First-principles data

1. Rh4Al in I4/m, (110) surface, 4.2 Å film: PBEsol vacuum work function 4.67 eV
2. Sc2Zn2Al(100) surface in P4/mbm, 10.1-Å-thick slab: SG4 vacuum work function 3.26 eV